Computed values

Hg2SiS4 in I-42m, (101)-oriented surface, 15.1 Å thick
functional: LDA
remark: doubtful: it includes the strain energy of another functional's geometry
surface energy γ: 0.23 J/m^2

Co2Pd3Ni4 in C2/m, (001) surface, 16.5 Å film
functional: PBEsol
surface energy γ: 2.29 J/m^2

AlPd2ScSr in I-4m2, (100)-oriented surface, 6.4 Å thick
functional: HSE12s+SOC
remark: doubtful: it includes the strain energy of another functional's geometry
surface energy γ: 1.03 J/m^2

CuAg5 in Amm2, (010)-oriented surface, 8.4 Å thick
functional: r²SCAN
surface energy γ: 1.06 J/m^2

Co3Ti in P6_3/mmc, (10-10)-oriented surface, 10.9 Å thick
functional: EAM (force field)
surface energy γ: 1.93 J/m^2

Al3Co2 in R-3m, (10-11)-oriented surface, 7.1 Å thick
functional: EAM (force field)
surface energy γ: 1.38 J/m^2

AlScO3 perovskite in Pnma, (100)-oriented surface, 5.2 Å thick
functional: LDA
remark: doubtful: it includes the strain energy of another functional's geometry
surface energy γ: 1.96 J/m^2

AgRbH2Br4 in I222, (100)-oriented surface, 9.2 Å thick
functional: HSE06
surface energy γ: 0.18 J/m^2

AlGaIn3Sb5 in Imm2, (100)-oriented surface, 9.0 Å thick
functional: MACE-MPA-0+D3(BJ) (machine-learned potential)
surface energy γ: 0.60 J/m^2

Cu6Pt2Mn in C2/m, (100)-oriented surface, 21.0 Å thick
functional: PBEsol
remark: not the ground state
surface energy γ: 1.99 J/m^2

Ta3Pd in Cmmm, (100) surface, 8.6 Å film
functional: EAM (force field)
surface energy γ: 2.17 J/m^2

GaZn2CaSi in I-4m2, (100)-oriented surface, 6.0 Å thick
functional: PBEsol
surface energy γ: 0.98 J/m^2